Simulation summary

A thin (101̄0)-oriented layer of MgSc₂SnO₆ (thickness ≈ 9 Å, indices referred to the ordered cell) was studied in HISS, where its VBM depth below vacuum equals 6.69 eV.
Within PET-OMAD-S (machine-learned potential), the (101̄1) face of PtAg [R3̄m, No. 166] (film 7.2 angstroms in thickness) is found to have a surface energy σ of 1.42 J/m².
Within GGA-PBEsol, the (010) face of SrPt₂As₂ [P2₁/c, No. 14] (film 8.9 angstroms in thickness) is found to have a work function φ of 3.97 eV.
Within r2SCAN+D3(BJ), the point defect Bi_{Ga} (site 1 of 2) in GaSe (gallium(II) selenide) [P6̄m2, No. 187] (dopant: Bi, 6.25%) is found to have a lattice parameter along the a axis of 3.776 Å, a c-axis lattice parameter of 16.19 Å, an average distance from the dopant site to its 4 nearest neighbors of 2.796 Å and a relative change in volume per atom of 2.111 %.
The point defect Ag_{W} (14-fold site) in β-tungsten (dopant: Ag, 12.5%) was studied in HSE, where its density of states N(E) averaged over approximately E_F ± 0.4 eV equals 0.489 states/eV per atom.
Within r²SCAN, the point defect W_{Ca} in CaMgY₂ [P4mm, No. 99] (site fraction 1/8) is found to have a lattice parameter along the a axis of 3.588 Å, a c-axis lattice parameter of 9.672 Å, an average distance from the dopant site to its 12 nearest neighbors of 3.357 Å and a relative change in volume per atom of -4.651 %.
Within r²SCAN, the (112̄0) face of Zr₄InGeN₂ [P6̄m2, No. 187] (film 8.1 angstroms in thickness) is found to have an average nearest-neighbour interatomic distance of 2.349 Å, a distance between the top and bottom atomic planes of the slab of 6.580 Å and a minimum atomic pair distance r_min of 2.087 Å.
Within r²SCAN, the point defect Zr_{As} (q = 0) in ZrIrAs [Imm2, No. 44] (periodic cell with 24 atoms) is found to have a density of states N(E) averaged over approximately E_F ± 0.4 eV of 0.438 states/eV per atom.
Within r²SCAN, a neutral H vacancy in YC3O6H3 [R3m] (26-atom cell) is found to have a cell spin magnetic moment of 1 μ_B and a largest on-site spin moment of 0.235 μ_B.
The (100) face of Sc₄SbTe₃ [I4/mmm, No. 139] (film 11.6 angstroms in thickness) was studied in HISS, where its density of states N(E) averaged over approximately E_F ± 0.2 eV equals 0.498 states/eV per atom.
Mg3LaAl8 [P3m1] was studied in GGA-PBEsol, where its elastic stiffness coefficient c33 equals 123.7 GPa, its elastic stiffness coefficient c44 equals 33.54 GPa and its Poisson's ratio (Voigt–Reuss–Hill average) equals 0.279.
Within MACE-MPA-0 (machine-learned potential), PdPt9Al6 [Pm] (far pair) is found to have a pair interaction energy E_int (negative values indicate attraction) of -0.009 eV.
Within optB88-vdW, Al4HfZr2C6 [R3m] is found to have a density of states N(E) averaged over approximately E_F ± 0.4 eV of 0.146 states/eV per atom.
Pd₆SnTe₂ [I4mm, No. 107] was studied in GGA-PBEsol, where its cell volume per atom equals 18.4 Å³/atom.
A neutral Sr-on-Ca antisite in Na3Sr2CaSb2Bi [Amm2] (36-atom cell) was studied in r²SCAN, where its average displacement of first-nearest-neighbor atoms away from the defect site equals 0.028 Å and its maximum host-atom displacement equals 0.052 Å.
Within GGA-PBEsol, the (11-20) surface of Sc2GeTe [R3m] (4.0 Å film) (remark: doubtful: the gap is so narrow that the bands may be crossed or inverted) is found to have a calculated E_g^dir of 0.109 eV.